Within LAK on r²SCAN geometries, P63mc GaN containing 2.7×10²¹ cm⁻³ of Hf_Ga substitutional defects (6.25% of Ga sites) (periodic array of neutral dopants, at the undoped r2SCAN lattice, no spin-orbit coupling) (remark: not checked against measurements) is found to have a mean energy of the lowest Hf d manifold in the conduction band above the VB edge of 4.72 eV, a bottom of the lowest Hf d level in the conduction band, above the valence band edge of 4.51 eV, a top of the lowest hafnium d level in the conduction band relative to the valence band maximum of 5.04 eV, an occupancy of the lowest Hf d level in the conduction band of 0.0 % and a Hf weight of the lowest Hf d level in the conduction band of 55 %.